We ran r2SCAN+rVV10 on substitutional B on the S site in freestanding 2H-WS2 monolayer and found that its lowest-energy charge state for a mid-gap Fermi level is -1 e.